Calculated properties

At the r²SCAN ΔSCF on r²SCAN+rVV10 geometries level, an O atom (in AlClHO; bonded to H and Al, and to Hf of the surface) of the adsorbed product of the step O-AlMeCl* + H2O → O-AlCl(OH)* + CH4 (earlier: AlMe2Cl monomer binds at O-H and loses Me as CH4) on surface-hydroxylated m-HfO$_2$($\bar{1}$11) (2.3 OH_t and 2.3 OH_br per nm²) (coverage 0.76 × 10¹⁴ cm⁻²) (remark: its lab check passed, but had no case like this; the product may have lower forms) shows a core-level O 1s binding energy (from the vacuum level of the adsorbate-free surface, calibrated to one measured line) of 537.61 eV, a core-level O 1s binding-energy shift (relative to the substrate's own line) of 2.40 eV, an initial-state part of the O 1s shift (relative to the substrate's own line) of 0.85 eV and a final-state (screening) part of the O 1s shift (relative to the substrate's own line) of 1.55 eV.
According to PBEsol ΔSCF on r²SCAN+rVV10 geometries, an O atom (bonded to C and Ru, and to 2 Mo of the surface) of intact adsorbed Ru(acac)3 on bare Mo(110) (coverage 0.65 per nm²) (remark: its lab check passed, but had no case like this; partly dissociated, with a bond stretched by over 18%; at best metastable, as a reacted form is lower) has a core-level O 1s binding energy (from the Fermi level, calibrated to one measured line) of 531.96 eV.
At the r²SCAN ΔSCF on r²SCAN+rVV10 geometries level, an O atom (bonded to C; O-C 1.14 Å; one of 2 alike) of intact adsorbed W(CO)6 on bare GaN(10-10) (coverage 1.01 per nm²) (remark: its lab check passed, but had no case like this; at best metastable, as a reacted form is lower; less sure, as electrons probably drifted into a level that the hole pulls down) shows a core-level O 1s binding energy (from the vacuum level of the adsorbate-free surface, calibrated to one measured line) of 539.25 eV.
According to r²SCAN ΔSCF on r²SCAN+rVV10 geometries, an O atom (bonded to C and Hf, and to Zr of the surface) of intact adsorbed Hf(MeCp)2Me(OMe) on hydroxylated monoclinic ZrO$_2$($\bar{1}$11) surface (4.5 bridging OH/nm²) (coverage 0.75 × 10¹⁴ cm⁻²) (remark: its lab check passed, but had no case like this) has a core-level O 1s binding energy (from the vacuum level of the adsorbate-free surface, calibrated to one measured line) of 535.78 eV, a core-level O 1s binding-energy shift (relative to the substrate's own line) of 1.12 eV, an initial-state part of the O 1s shift (relative to the substrate's own line) of 0.36 eV and a final-state (screening) part of the O 1s shift (relative to the substrate's own line) of 0.76 eV.
According to r²SCAN ΔSCF on r²SCAN+rVV10 geometries, a surface O atom (bonded to H and Ge, and to Al of the adsorbate; level with the adsorbate-free surface's top heavy atom) beside the adsorbed product of the step O-H* + AlMe3 → O-AlMe2* + CH4 on OH/H-terminated Ge(100)-(2×1) (one of each per dimer, all OH on the same side of the dimer row) (coverage 0.78 × 10¹⁴ cm⁻²) (remark: its lab check passed, but had no case like this; the product may have lower forms) has a core-level O 1s binding energy (from the vacuum level of the adsorbate-free surface, calibrated to one measured line) of 537.26 eV.
At the HSE06 ΔSCF on r²SCAN+rVV10 geometries level, a surface O atom (bonded to 2 Ga, and to Ga of the adsorbate; 1.8 Å below the adsorbate-free surface's top heavy atom) beside the adsorbed product of the step O-GaMe2* + N2O → O-GaMe(OMe)* + N2 (earlier: GaMe3 binds at O-H and loses Me as CH4) on hydroxylated β-Ga2O3(010), with 5.8 terminal OH and 5.8 bridging OH per nm² (coverage 0.73 per nm²) (remark: its lab check passed, but had no case like this; the product may have lower forms) shows a core-level O 1s binding energy (from the vacuum level of the adsorbate-free surface, calibrated to one measured line) of 536.24 eV and a core-level O 1s binding-energy shift (relative to the substrate's own line) of 0.49 eV.
At the r²SCAN ΔSCF on r²SCAN+rVV10 geometries level, an O atom (in C9H24N3O3Zr; bonded to O and C; accepting 2 H bonds from O) of the adsorbed product of the step O-Zr(NEtMe)3* + O3 → O-Zr(NEtMe)2(NMeCHMe-OOOH)* (earlier: Zr(NEtMe)4 binds at O-H and loses NEtMe as HNEtMe) on α-cristobalite SiO2(101) with 4.9 single silanols per nm² (coverage 0.61 per nm²) (remark: its lab check passed, but had no case like this; the product may have lower forms; less sure, as electrons probably drifted into a level that the hole pulls down) shows a core-level O 1s binding energy (from the vacuum level of the adsorbate-free surface, calibrated to one measured line) of 538.42 eV, a core-level O 1s binding-energy shift (relative to the substrate's own line) of 0.45 eV and a final-state (screening) part of the O 1s shift (relative to the substrate's own line) of -1.21 eV.
At the r²SCAN ΔSCF on r²SCAN+rVV10 geometries level, an O atom (bonded to Mo, and to 3 Co of the surface) of intact adsorbed MoOCl4 on pristine cobalt (0001) substrate (coverage 1.19 × 10¹⁴ cm⁻²) (remark: its lab check passed, but had no case like this; at best metastable, as a reacted form is lower) shows a core-level O 1s binding energy (from the Fermi level, calibrated to one measured line) of 530.43 eV.
At the PBEsol ΔSCF on r²SCAN+rVV10 geometries level, an O atom (bonded to C, and to Si of the surface; one of 2 alike) of intact adsorbed Mo(CO)6 on β-Si$_3$N$_4$ (0001) surface without adsorbates (coverage 0.67 × 10¹⁴ cm⁻²) (remark: its lab check passed, but had no case like this; the surface is metastable, as it has a lower form; at best metastable, as a reacted form is lower) shows a core-level O 1s binding energy (from the vacuum level of the adsorbate-free surface, calibrated to one measured line) of 538.12 eV.
At the r²SCAN ΔSCF on r²SCAN+rVV10 geometries level, an O atom (in HO2; bonded to H and O; donating an H bond to S) of reacted O3 (split into HO2 (with H from the slab, on S) and HOS (with SH from the slab, on Zn)) on sphalerite-type ZnS(110) with one H$_2$S for each top-layer Zn, one third of them dissociated into SH and H (coverage 0.82 × 10¹⁴ cm⁻²) (remark: its lab check passed, but had no case like this; the surface is metastable, as it has a lower form; other products may be lower; less sure, as electrons probably drifted into a level that the hole pulls down) shows a core-level O 1s binding energy (from the vacuum level of the adsorbate-free surface, calibrated to one measured line) of 537.92 eV.
According to HSE06 ΔSCF on r²SCAN+rVV10 geometries, an O atom (in C5H7O2; bonded to C, and to 2 Zn of the surface) of reacted acetylacetone (enol) (split into C5H7O2 (on Zn) and H (on O)) on fluorinated wurtzite ZnO(10-10), with 11.9 F per nm² (coverage 0.75 per nm²) (remark: its lab check passed, but had no case like this; the surface is metastable, as it has a lower form; other products may be lower) has a core-level O 1s binding energy (from the vacuum level of the adsorbate-free surface, calibrated to one measured line) of 538.15 eV and a core-level O 1s binding-energy shift (relative to the substrate's own line) of 0.90 eV.
According to r²SCAN ΔSCF on r²SCAN+rVV10 geometries, an O atom (bonded to C, and to Si of the surface) of intact adsorbed Cr(CO)6 on bare NiSi(010), in the setting Pnma, whose b is the shortest axis (coverage 0.89 per nm²) (remark: its lab check passed, but had no case like this; the thin slab distorts; the surface is metastable, as it has a lower form; at best metastable, as a reacted form is lower) has a core-level O 1s binding energy (from the Fermi level, calibrated to one measured line) of 531.31 eV.
According to r²SCAN ΔSCF on r²SCAN+rVV10 geometries, a surface O atom (bonded to 3 Al, and to Hf of the adsorbate; 2.4 Å below the adsorbate-free surface's top heavy atom) beside the adsorbed product of the step O-H* + Hf(NEtMe)4 → O-Hf(NEtMe)3* + HNEtMe on chlorinated α-Al$_2$O$_3$(0001), with 5.1 terminal Cl and 5.1 bridging OH per nm² (coverage 0.73 × 10¹⁴ cm⁻²) (remark: its lab check passed, but had no case like this; the product may have lower forms) has a core-level O 1s binding energy (from the vacuum level of the adsorbate-free surface, calibrated to one measured line) of 537.81 eV, a core-level O 1s binding-energy shift (relative to the substrate's own line) of -0.31 eV, an initial-state part of the O 1s shift (relative to the substrate's own line) of 0.18 eV and a final-state (screening) part of the O 1s shift (relative to the substrate's own line) of -0.49 eV.
According to PBEsol ΔSCF on r²SCAN+rVV10 geometries, a surface O atom (bonded to 3 Ti, and to Al of the adsorbate; 1.2 Å below the adsorbate-free surface's top heavy atom) beside the adsorbed product of the step AlMe2* → AlMe* + Me* (earlier: AlMe3 monomer dissociates at its bond to Me) on clean (101) face of TiO$_2$ in the anatase structure (coverage 0.86 × 10¹⁴ cm⁻²) (remark: its lab check passed, but had no case like this; the product may have lower forms) has a core-level O 1s binding energy (from the vacuum level of the adsorbate-free surface, calibrated to one measured line) of 536.26 eV and a core-level O 1s binding-energy shift (relative to the substrate's own line) of 0.59 eV.
At the r²SCAN ΔSCF on r²SCAN+rVV10 geometries level, an O atom (bonded to 3 Ga of the surface) of reacted N2O (split into N2 (with no bond to the surface) and O (on Ga)) on clean GaAs(110) surface (coverage 0.74 × 10¹⁴ cm⁻²) (remark: its lab check passed, but had no case like this; other products may be lower) shows a core-level O 1s binding energy (from the vacuum level of the adsorbate-free surface, calibrated to one measured line) of 535.09 eV.
According to RPBE ΔSCF on r²SCAN+rVV10 geometries, an O atom (in C6MoO6; bonded to C, and to 3 Ta of the surface; one of 2 alike) of reacted Mo(CO)6 (split into C5MoO5 (on Ta) and CO (on Ta)) on bare θ-TaN(0001), ending in Ta (coverage 1.12 × 10¹⁴ cm⁻²) (remark: its lab check passed, but had no case like this; the surface is metastable, as it has a lower form; other products may be lower) has a core-level O 1s binding energy (from the Fermi level, calibrated to one measured line) of 532.52 eV.
According to PBEsol ΔSCF on r²SCAN geometries, an O atom (bonded to 2 Al at 1.80 to 1.95 Å and 1 Ta at 2.12 Å; 1.9 Å into the amorphous Al2O3 from the electrode's outer plane) in a stack of TaN(001)/a-Al$_2$O$_3$/TaN(001) stack (remark: atoms' shifts narrowly missed their lab check; one small model of the interface; the stack has a lower, rebuilt form; the oxide's binding energies are probably too high) has a core-level O 1s binding energy (from the Fermi level, calibrated to one measured line) of 531.58 eV.
According to PBEsol ΔSCF on r²SCAN+rVV10 geometries, a surface O atom (bonded to Ga and In, and to Zr of the adsorbate; 0.4 Å below the adsorbate-free surface's top heavy atom) beside reacted Zr(NEtMe)4 (turned into C12H33N4Zr (with H from the slab, on Ga and O)) on a-InGaZnO$_4$ (6.9 OH/nm²) (coverage 0.43 × 10¹⁴ cm⁻²) (remark: its lab check passed, but had no case like this; one small patch, and a learned potential made the glass; the surface is metastable, as it has a lower form; other products may be lower) has a core-level O 1s binding energy (from the vacuum level of the adsorbate-free surface, calibrated to one measured line) of 534.49 eV and a core-level O 1s binding-energy shift (relative to the substrate's own line) of -0.15 eV.
At the r²SCAN ΔSCF on r²SCAN+rVV10 geometries level, an O atom (bonded to 2 H, and to Ga of the surface) of intact adsorbed H2O on clean In$_{0.5}$Ga$_{0.5}$As(110) surface (coverage 0.69 × 10¹⁴ cm⁻²) (remark: its lab check passed, but had no case like this; the alloy is an ordered stand-in) shows a core-level O 1s binding energy (from the vacuum level of the adsorbate-free surface, calibrated to one measured line) of 538.50 eV.
According to r²SCAN ΔSCF on r²SCAN+rVV10 geometries, a surface O atom (bonded to 3 W, and to Mo of the adsorbate; 0.1 Å above the adsorbate-free surface's top heavy atom) beside reacted Mo(CO)6 (split into C5MoO5 (on O) and CO (on W)) on W(110) surface with a 1/2 ML (2×1) oxygen overlayer in threefold sites (coverage 0.88 × 10¹⁴ cm⁻²) (remark: its lab check passed, but had no case like this; other products may be lower) has a core-level O 1s binding energy (from the Fermi level, calibrated to one measured line) of 531.05 eV.
At the PBEsol ΔSCF on r²SCAN+rVV10 geometries level, an O atom (bonded to C, and to Cu of the surface) of intact adsorbed HCOOH on pristine copper (100) substrate (coverage 0.99 × 10¹⁴ cm⁻²) shows a core-level O 1s binding energy (from the Fermi level, calibrated to one measured line) of 532.36 eV.
At the PBEsol ΔSCF on r²SCAN+rVV10 geometries level, an O atom (in C2HCoO2; bonded to C; one of 2 alike) of the adsorbed product of the step Si-H* + CoCp(CO)2 → Si-Co(CO)2* + CpH on Si(100)-(2×1):H with H–Si–Si–H dimers (coverage 0.85 × 10¹⁴ cm⁻²) (remark: its lab check passed, but had no case like this; the product may have lower forms) shows a core-level O 1s binding energy (from the vacuum level of the adsorbate-free surface, calibrated to one measured line) of 537.23 eV.
At the RPBE ΔSCF on r²SCAN+rVV10 geometries level, a surface O atom (bonded to Ir, and to C and Ir of the adsorbate; 0.8 Å above the adsorbate-free surface's top heavy atom) beside intact adsorbed (1,3-cyclohexadiene)(methylcyclopentadienyl)iridium on Ir(111), with a quarter layer of O in fcc hollows (2×2) (coverage 0.98 per nm²) (remark: its lab check passed, but had no case like this; partly dissociated, with a bond stretched by over 18%; a bond of the surface opens) shows a core-level O 1s binding energy (from the Fermi level, calibrated to one measured line) of 530.71 eV.
At the r²SCAN ΔSCF on r²SCAN+rVV10 geometries level, an O atom (bonded to 2 O, and to Ti of the surface) of intact adsorbed O3 on fully NH-covered TiN(111), with NH on the N sites that continue the bulk lattice (coverage 1.08 × 10¹⁴ cm⁻²) (remark: its lab check passed, but had no case like this; an idealized termination; at best metastable, as a reacted form is lower; a bond of the surface opens) shows a core-level O 1s binding energy (from the Fermi level, calibrated to one measured line) of 534.06 eV.